Q: What does PBEsol+SOC give for Co substituting for Ag in NaAgO in Cmme (1 in 8)?
A: The total spin moment m_s of the cell is 1.998 Bohr magnetons, the highest spin moment of any atom is 1.797 Bohr magnetons and the maximum absolute m_orb over all atomic sites is 0.141 Bohr magnetons.

Task: estimate the HSE06 result for Nb_Si (site 2 of 2) in y-YDS (substitution level 1/8).
Answer: substitutional energy 2.82 eV

Task: estimate the r²SCAN result for Cr2Rh5V in I4/mmm (remark: doubtful: it includes the strain energy of another functional's geometry).
Answer: E_form -0.17 eV atom⁻¹

Task: estimate the PET-OMat-S (machine-learned potential) result for Ge_Ga (site 2 of 3) in Ag3AlGa2Se6 in I-4 (substitution level 1/4).
Answer: substitutional energy 1.40 eV

Q: What does PBEsol give for a (0001) surface slab of AuPt2Sn4 (thickness: approx. 9 Å, indexing: ordered cell, substitution: Al for outermost Sn)?
A: The vacuum work function is 4.57 eV.

Q: What does HSE06 give for the (1 0 0) surface plane of Rh2Sn2Sr in P4/nmm (6.8 Å slab)?
A: The electronic DOS in a window of about ±0.2 eV centered on the Fermi energy is 0.495 states/eV per atom.

Task: estimate the LDA result for Pd5Zn in P-62m (remark: doubtful: it includes the strain energy of another functional's geometry).
Answer: E_form -0.19 eV atom⁻¹

Task: estimate the HSE06 result for the (11-20) surface plane of F6MoZn in R-3 (13.0 Å slab).
Answer: IP 7.27 eV

Q: What does r²SCAN give for the (010) surface of ScSbTe3 in Pnma (6.3 Å film)?
A: The IP is 5.29 eV.

Q: What does HSE06+D3(BJ) give for Ca2Mn3O16Re in Cm (remark: doubtful: it includes the strain energy of another functional's geometry)?
A: The CaMn2O8–CaRe2O8 mixing energy (P-3m1 endmembers as reference) is 0.689 meV atom⁻¹.

Q: What does revTPSS give for SnGe5 in Cmc21 (remark: doubtful: it includes the strain energy of another functional's geometry)?
A: The E_form is 0.03 eV atom⁻¹.

Task: estimate the HSE06 result for rock-salt calcium monotelluride.
Answer: lattice parameter a 6.381 Å, calculated density 4.287 g cm⁻³, average nearest-neighbor distance 3.191 Å and average distance from Te to its 6 nearest neighbors 3.191 Å
When it is measured, a = 6.345 Å (rocksalt) and the density is 4.33 g/cm³ (B1).

Task: estimate the PBEsol result for Pd_Pt in Ni2PtZr2 in P4/mbm (substitution level 1/6).
Answer: electronic DOS in a window of about ±0.4 eV centered on the Fermi energy 0.680 states/eV per atom

Task: estimate the r²SCAN+SOC result for As_Ta in gamma′-Co3Ta (substitution level 1/8).
Answer: substitutional energy 1.46 eV

Q: What does PET-MAD-S 1.6 (machine-learned potential) give for the (0 1 0) surface plane of Al4AuPdY2 in Amm2 (8.7 Å slab)?
A: The surface energy γ is 1.49 J/m2.

Q: What does PBEsol give for Cd2Si2AsP3 in C2?
A: The longitudinal wave velocity of the polycrystalline aggregate is 5.472 km/s, the transverse elastic wave velocity in the polycrystal is 2.972 km/s and the θ_D from the mean sound velocity is 354.8 K.

Q: What does HSE06 give for neutral Va_N (next to 1 Ge and 3 Si) in ordered SnGe0.5Si1.5N4 in R3m (28-atom supercell, elemental reference states) (remark: doubtful: it includes the strain energy of another functional's geometry)?
A: The E_form is 3.52 eV.

Task: estimate the r²SCAN result for Au substituting for Bi in Sc4GeCBi in P21/m (1 in 4).
Answer: lattice parameter a 6.221 Å, b 6.229 Å, length of lattice vector c 7.902 Å, average distance from the dopant site to its 9 nearest neighbors 2.919 Å and change in average atomic volume -1.435 %

Q: What does r²SCAN+rVV10 give for In6Ga6PN9As2 in P3m1 (middle pair)?
A: The computed HOMO-LUMO gap is 0.000 eV.

Task: estimate the GAM result for neutral Va_Cr in CCrGaTa in P-6m2 (32-atom supercell, elemental reference states) (remark: doubtful: it includes the strain energy of another functional's geometry).
Answer: E_form 2.42 eV

Task: estimate the PBEsol result for Rh3Sn4 in C2/m.
Answer: θ_D from the mean sound velocity 260.0 K

Task: estimate the TASK result for neutral Te_i in ordered Hf0.25Zr0.75Se1.5Te0.5 in P3m1 (calculated in a cell of 36 atoms).
Answer: electronic DOS in a window of about ±0.4 eV centered on the Fermi energy 0.225 states/eV per atom

Q: What does HSE12s give for the (10-10) surface of Ti2Al in P63/mmc (11.7 Å film) (remark: doubtful: it includes the strain energy of another functional's geometry)?
A: The surface energy γ is 2.47 J/m2.

Q: What does r²SCAN+D3(BJ) give for Ca5Ge3O11 in P-1?
A: The computed largest E_g near the Fermi energy is 4.123 eV and the computed HOMO-LUMO gap is 4.123 eV.

Task: estimate the PBEsol result for AlCl5Y4 in C2/m.
Answer: lowest zone-center optical phonon frequency (negative if imaginary) 50.69 cm^-1

Task: estimate the r²SCAN+rVV10 result for N_O in C2OZr3 in C2/m (substitution level 1/6).
Answer: electronic DOS in a window of about ±0.4 eV centered on the Fermi energy 0.246 states/eV per atom

Q: What does GW (G₀W₀@r²SCAN) give for BiP4S4Sb3 in P1?
A: The computed band gap E_g is 1.66 eV.

Task: estimate the PBEsol+DMFT result for CoFe2Mn3 in Cmm2.
Answer: computed band gap E_g 0.00 eV

Q: What does LDA give for neutral Rb_i in Cl6LiRb2Ti in P-3m1 (30-atom supercell, elemental reference states) (remark: doubtful: it includes the strain energy of another functional's geometry)?
A: The E_form is -0.65 eV.

Task: estimate the HSE12s result for BaCaLaSrTe4 in P2/m.
Answer: volume 36.3 Å³/atom

Task: estimate the HSEsol result for the (0 0 1) surface plane of Al7NiTi4 in Immm (18.0 Å slab) (remark: doubtful: it includes the strain energy of another functional's geometry).
Answer: surface energy γ 2.02 J/m2

Q: What does LDA give for the (1 0 0) surface plane of Ga2NbTa2 in P4/mbm (13.7 Å slab)?
A: The vacuum work function is 4.61 eV.